Simulation summary

Task: estimate the DFT (r2SCAN) result for a complex of arsenic-site tellurium and arsenic-site carbon (Te_As–C_As) in zincblende GaAs (charge 0, Cs symmetry, local vibrational mode: the highest of 3, mainly a stretch of Ga-C).
Answer: ¹²C→¹³C isotope shift of the harmonic frequency for the defect's C atom -21.6 cm^-1

Q: What does DFT (r2SCAN) give for B on Mg's site next to B on Mg's site in MgO in Fm-3m (charge -1, C2v symmetry, local vibrational mode: the 2nd highest of 5, shared by the defect's B and B) (remark: its lab check passed, but had no case like this)?
A: The isotopic shift of the harmonic frequency on replacing both ¹¹B atoms of the defect with ¹⁰B is 32.3 cm^-1.

Task: estimate the DFT (r2SCAN) result for N on O's site next to Si on Hf's site in HfZrO4 in Pc (polar orthorhombic phase, Hf and Zr in alternate (001) planes, charge +2, at a 4-fold site of O, C1 symmetry, local vibrational mode: the 3rd highest of 4, mainly a stretch of O-Si) (remark: its lab check passed, but had no case like this).
Answer: Δω_harm (²⁸Si→³⁰Si at defect Si) -9.4 cm^-1 and ¹⁶O → ¹⁸O isotope shift of the harmonic frequency for an O atom 1.65 Å from the defect Si atom -12.2 cm^-1

Task: estimate the DFT (r2SCAN) result for a complex of gallium-site manganese and gallium-site boron (Mn_Ga–B_Ga) in hexagonal GaN (charge +2, Cs symmetry, local vibrational mode: the 6th highest of 8 found about its light atoms, in a phonon gap) (remark: its lab check passed, but had no case like this).
Answer: harmonic vibrational frequency shift on substituting ¹⁰B for the defect's ¹¹B 5.2 cm^-1

Q: What does DFT (r2SCAN) give for a complex of an interstitial nitrogen atom and silicon-site phosphorus (N_i–P_Si) in 4H-SiC in P6_3mc (4H polytype, charge +1, C1 symmetry, local vibrational mode: the 4th highest of 4, in a phonon gap) (remark: its lab check passed, but had no case like this)?
A: The harmonic ¹⁴N → ¹⁵N isotope shift for the defect N atom is -3.6 cm^-1.

Q: What does DFT (r2SCAN) give for interstitial C next to interstitial C in C in Fd-3m (charge -1, C1 symmetry, local vibrational mode: the highest of 9 found about its light atoms, mainly a stretch of C-C)?
A: The harmonic vibrational frequency shift on substituting ¹³C for both ¹²C atoms of the defect is -31.1 cm^-1 and the change in harmonic wavenumber when one carbon-12 atom 1.28 Å from the defect's carbon is replaced by carbon-13 is -33.4 cm^-1.

Q: What does DFT (r2SCAN) give for a complex of an interstitial hydrogen atom and indium-site silicon (H_i–Si_In) in ZB InP (charge 0, C3v symmetry, local vibrational mode: the highest of 7, mainly a stretch of Si-H)?
A: The H→D isotope shift of the defect's harmonic vibrational frequency is -541.1 cm^-1, the ν(H)/ν(D) (harmonic, H → D at the defect) is 1.394 and the Δω_harm (²⁸Si→³⁰Si at defect Si) is -1.8 cm^-1.

Q: What does DFT (r2SCAN) give for a complex of oxygen-site sulfur and zinc-site copper (S_O–Cu_Zn) in wurtzite ZnO in P6_3mc (charge +2, C1 symmetry, local vibrational mode: the highest of 3 found about its light atoms, mainly a stretch of O-S) (remark: its lab check passed, but had no case like this)?
A: The harmonic isotope shift for ³²S → ³⁴S at the S atom of the defect is -6.2 cm^-1 and the ¹⁶O → ¹⁸O isotope shift of the harmonic frequency for an O atom 1.66 Å from the defect S atom is -26.7 cm^-1.